{"compound": "Si(001)-2×1 surface with a single subsurface Sb atom beneath the reactive site, otherwise clean", "system": "reaction H* + H* → H2(g) (recombinative desorption) at neighbouring atoms of two dimers in one row (Si-H and Si-H), 2.36 nm² simulation cell", "method": "HSE06-D3(BJ)//r²SCAN+rVV10", "remark": "not checked against measurements; its electronic state is in doubt", "reaction energy ΔEr to the isolated products [eV]": 2.05, "reaction energy to the adsorbed products, before desorption [eV]": 1.96, "desorption energy E_des (gaseous product) [eV]": 0.09}
{"compound": "amorphous WO3 surface bearing 4.1 OH groups per square nanometer, a model of the native oxide on W metal", "system": "reaction RuCp2 → Ru(C5H5)* + C5H5* (RuCp2 = bis(cyclopentadienyl)ruthenium), 1.46 nm² periodic slab model", "method": "optB88-vdW//r²SCAN+rVV10", "remark": "not checked against measurements; one patch of a glass that a learned potential made", "energy change of reaction from isolated reactants to adsorbed products [eV]": 1.54}
{"compound": "the reaction N2* → 2 N* on Mo(111)", "method": "r²SCAN+rVV10//rev-vdW-DF2", "remark": "not checked against measurements", "reaction energy with each species adsorbed separately [eV]": -1.78}
{"compound": "pristine W(110)", "system": "reaction [C5H4N]* + Hf(NMe2)4 → NMe2* + [C5H4N]Hf(NMe2)3* (Hf(NMe2)4 = tetrakis(dimethylamido)hafnium) at a full inhibitor layer of pyridine (bound by pyridine → C5H4N* + ½ H2; 4.7 per nm²), less one molecule per cell,, 1.48 nm² periodic slab model", "method": "optB88-vdW//r²SCAN+rVV10", "remark": "not checked against measurements", "energy change of reaction from isolated reactants to adsorbed products [eV]": -0.05}
{"compound": "the reaction CH3CH(CH3)CHC(CH3)CH3* → CH3C(CH3)CHC(CH3)CH3* + H* on Ru(10-15)", "method": "r²SCAN+rVV10//rev-vdW-DF2", "remark": "not checked against measurements", "reaction energy with each species adsorbed separately [eV]": -0.57}
{"compound": "cleavage of the bond between Al and the N(CH3)2 ligand in Al(N(CH3)2)I* yielding AlI* and N(CH3)2* on Al-terminated γ-TiAl(110)", "method": "r²SCAN+rVV10//rev-vdW-DF2", "remark": "this method puts whole depositions too far uphill; the slab's lower magnetic state isn't used", "reaction energy with each species adsorbed separately [eV]": 0.48}
{"compound": "reaction Ru(PF3)3* → Ru(PF3)2* + PF3* on Ru/Si-terminated CsCl-type RuSi(110)", "method": "r²SCAN+rVV10//rev-vdW-DF2", "remark": "this method puts whole depositions too far uphill", "reaction energy with each species adsorbed separately [eV]": 0.14}
{"compound": "amorphous SiO2 with 4.1 OH per nm²", "system": "reaction MoF6 → MoF5* + F* at a full inhibitor layer of acetylacetone (enol) (bound by Hacac → C5H7O2* + H*; 0.7 per nm²), 1.45 nm² cell", "method": "optB88-vdW//r²SCAN+rVV10", "remark": "not checked against measurements; a product has no bond to the surface, and might desorb; one patch of a glass that a learned potential made; the slab has a lower form", "energy change of reaction from isolated reactants to adsorbed products [eV]": -1.23}
{"compound": "CH2CCHCCH* → CH2CCHCC* + H* on Al/Rh-terminated RhAl(110)", "method": "optB88-vdW//rev-vdW-DF2", "remark": "not checked against measurements", "reaction energy with each species adsorbed separately [eV]": 0.49}
{"compound": "amorphous HfO2 with 6.7 OH per 100 Å² of surface", "system": "reaction OH* + MeSH → SMe* + H2O (MeSH = methanethiol), 1.19 nm² periodic slab model", "method": "r²SCAN+rVV10", "remark": "not checked against measurements; one patch of a glass that a learned potential made; the product isn't quite the equation's", "energy change of reaction from isolated reactants to adsorbed products [eV]": -0.48, "ΔE_rxn (separated reactants → separated products) [eV]": 0.11}
{"compound": "fragmentation of surface-bound MoO2(NH2)Br into surface-bound MoO2Br and NH2 on the (001) face of beta-Mo2N terminated by molybdenum and nitrogen", "method": "RPBE//rev-vdW-DF2", "remark": "this method puts whole depositions too far uphill", "reaction energy with each species adsorbed separately [eV]": 0.73}
{"compound": "reaction Al(CH3CH(CH2)CH3)2(CH3CH(CH3)O)* → Al(CH3CH(CH2)CH3)(CH3CH(CH3)O)* + CH3CH(CH2)CH3* on Al-terminated Al3Ti(110)", "method": "r²SCAN+rVV10//rev-vdW-DF2", "remark": "this method puts whole depositions too far uphill", "reaction energy with each species adsorbed separately [eV]": -0.23}
{"compound": "hydroxylated α-Al2O3(0001), with 15.3 bridging OH per nm²", "system": "reaction O-H* + O-ZrCl3* → (O)2ZrCl2* + HCl (later ligand exchange; following O-H* + ZrCl4 → O-ZrCl3* + HCl; the grafted Zr is bonded to one O and two OH of the surface), 1.37 nm² cell", "method": "rev-vdW-DF2//r²SCAN+rVV10", "remark": "not checked against measurements", "reaction energy to separated products at the most favourable site found [eV]": 1.63}
{"compound": "bare Cu(100)", "system": "etch step XeF2(g) → F (on 2 Cu) + XeF (on 2 Cu) (XeF2 breaking its Xe-F bond), 1.01 nm² cell", "method": "rev-vdW-DF2//r²SCAN+rVV10", "remark": "not checked against measurements", "E(product) − E(separated reactants) [eV]": -2.07}
{"compound": "otherwise bare Si(001)-2×1 with one Ge atom in the nearest like top site that isn't bonded to the site", "system": "reaction Cl* + H* → HCl(g) (recombinative desorption) at neighbouring atoms of two dimers in one row (Si-Cl and Si-H), 2.36 nm² simulation cell", "method": "rev-vdW-DF2//r²SCAN+rVV10", "remark": "not checked against measurements", "reaction energy ΔEr to the isolated products [eV]": 2.17}
{"compound": "*SiClOH → *OH + *SiCl on the Si-terminated (112) facet of tetragonal-phase MoSi2", "method": "r²SCAN+rVV10//rev-vdW-DF2", "remark": "not checked against measurements; the surface itself rearranges", "reaction energy with each species adsorbed separately [eV]": -0.21}
{"compound": "the reaction PtCl* → Pt* + Cl* on Si-terminated PtSi(011) (axes b < a < c)", "method": "r²SCAN+rVV10//rev-vdW-DF2", "remark": "this method puts whole depositions too far uphill", "reaction energy with each species adsorbed separately [eV]": -0.41}
{"compound": "reaction chain-C6* → CCCC* + C2* on Si-terminated IrSi(011) (axes b < a < c)", "system": "chain-C6: a chain of bare carbon atoms", "method": "RPBE//rev-vdW-DF2", "remark": "not checked against measurements", "reaction energy with each species adsorbed separately [eV]": 0.80}
{"compound": "pristine Rh(111) surface", "system": "reaction MoO2Cl2 → MoO2Cl* + Cl* (dissociative adsorption), 0.99 nm² simulation cell", "method": "r²SCAN+rVV10", "remark": "not checked against measurements; r2SCAN+rVV10's magnetism here may be an artefact", "energy of the product relative to the separated reactants [eV]": -3.09, "reaction energy at the most stable site found, from separated reactants to product [eV]": -3.24}
{"compound": "the reaction CH3Cl* → CH3* + Cl* on Si-terminated TaSi2(10-12)", "method": "r²SCAN+rVV10//rev-vdW-DF2", "remark": "not checked against measurements", "reaction energy with each species adsorbed separately [eV]": -2.08}
{"compound": "Al(CH3)3Cl + RuCl3 → Al(CH3)2Cl + Ru(CH3)Cl3 reaction with all species adsorbed on Al-terminated RuAl(100)", "method": "optB88-vdW//rev-vdW-DF2", "remark": "this method puts whole depositions too far uphill; an adsorbate has partly split; a bond is so stretched that an adsorbate may be little more than its pieces", "reaction energy with each species adsorbed separately [eV]": -0.41}
{"compound": "H-covered Si(001)-2×1, strained by +3.0% in its plane", "system": "reaction H* + H* → H2(g) (recombinative desorption) with one atom from each of two neighbouring top atoms that aren't dimerised (SiH-H and SiH-H), 2.51 nm² cell", "method": "r²SCAN+rVV10", "remark": "not checked against measurements", "reaction energy ΔEr to the isolated products [eV]": 0.27, "reaction energy to the adsorbed products, before desorption [eV]": 0.26, "desorption energy E_des (gaseous product) [eV]": 0.01}
{"compound": "amorphous MoO3 with 4.1 OH per nm² (a model of molybdenum's native oxide)", "system": "reaction C3H9OSi* + H* → C3H10OSi at a full inhibitor layer of (dimethylamino)trimethylsilane (bound by SiMe3(NMe2) + H* → SiC3H9* + C2H7N; 2.7 per nm²), 1.46 nm² cell", "method": "ωB97M-V//r²SCAN+rVV10", "remark": "r2SCAN+rVV10 missed its lab check on layers' densities and losses; one patch of a glass that a learned potential made", "E_rxn, adsorbed final state [eV]": 0.56, "energy of reaction to the separated products [eV]": 1.19, "desorption energy E_des of the gas-phase product [eV]": 0.63}
{"compound": "reaction Al(C2H5)2(Cp)* → Al(C2H5)2* + (Cp)* on Al-terminated Al3Ta(110)", "method": "optB88-vdW//rev-vdW-DF2", "remark": "this method puts whole depositions too far uphill", "reaction energy with each species adsorbed separately [eV]": -0.62}
{"compound": "the reaction Al(Me-amd)Cl2* → AlCl2* + Me-amd* on Al-terminated θ-CuAl2(001)", "system": "Me-amd: N,N'-dimethylacetamidinate", "method": "optB88-vdW//rev-vdW-DF2", "remark": "this method puts whole depositions too far uphill", "reaction energy with each species adsorbed separately [eV]": 0.16}
{"compound": "the reaction CH3CH(CH2)NC(CH3)NCH(CH3)CH3* + O* → CH3CH(CH)NC(CH3)NCH(CH3)CH3* + OH* on Co(0001)", "method": "rev-vdW-DF2", "remark": "not checked against measurements", "reaction energy with each species adsorbed separately [eV]": 0.23}
{"compound": "clean C54-TiSi2(001) surface", "system": "reaction HfCp2Cl2 → Hf(C5H5)Cl2* + C5H5* (with further changes of bonds; HfCp2Cl2 = dichlorobis(cyclopentadienyl)hafnium), 1.57 nm² periodic slab model", "method": "RPBE//r²SCAN+rVV10", "remark": "not checked against measurements; other bonds change too; the slab has a lower form", "energy change of reaction from isolated reactants to adsorbed products [eV]": -0.74}
{"compound": "splitting of Ni(CH2CHCH2)(CH2CHCH)* into Ni(CH2CHCH2)* + CH2CHCH* on the mixed aluminum/nickel-terminated NiAl(110) surface", "method": "r²SCAN+rVV10//rev-vdW-DF2", "remark": "this method puts whole depositions too far uphill", "reaction energy with each species adsorbed separately [eV]": 0.20}
{"compound": "dissociation of Ta(NH)Br5* into Ta(NH)Br4* and Br* on N-terminated ε-TaN(10-11)", "method": "r²SCAN+rVV10//rev-vdW-DF2", "remark": "this method puts whole depositions too far uphill", "reaction energy with each species adsorbed separately [eV]": -3.06}
{"compound": "F-terminated β-Ga2O3(010) (11.6 F/nm²)", "system": "ligand transfer F* + CCl4 → Cl* + CFCl3, which hands Cl to a top Ga atom (originally bonded to 3 F and 2 O), in-plane supercell area: 1.37 nm2", "method": "r²SCAN+rVV10", "remark": "not checked against measurements; the ligand ends on another atom; the surface is metastable, as it has a lower form", "ΔE_rxn (separated reactants → separated products) [eV]": -0.59}
{"compound": "H transfer from HCOOH* to Me-amd* to form HMe-amd* and HCOO* on Ir(111)", "system": "HMe-amd: N,N'-dimethylacetamidine, Me-amd: N,N'-dimethylacetamidinate", "method": "optB88-vdW//rev-vdW-DF2", "remark": "not checked against measurements", "reaction energy with each species adsorbed separately [eV]": -0.42}
{"compound": "a-Si3N4 with an areal density of 4.3 per nm² for NH2 and 4.3 per nm² for NH", "system": "reaction N-H* + Hf(MeCp)2Me(OMe) → N-Hf(MeCp)2Me* + MeOH (Hf(MeCp)2Me(OMe) = methoxo(methyl)bis(methylcyclopentadienyl)hafnium) at a full inhibitor layer of acetylacetone (enol) (bound by Hacac + NH2* → C5H7O2* + NH3; 3.4 per nm²), less one molecule per cell,, 1.16 nm² periodic slab model", "method": "ωB97M-V//r²SCAN+rVV10", "remark": "not checked against measurements; a spectator ligand has slipped on or left its metal; its edge-sharing tetrahedra may be unusually reactive; one patch of a glass that a learned potential made; the slab has a lower form", "energy change of reaction from isolated reactants to adsorbed products [eV]": 2.10}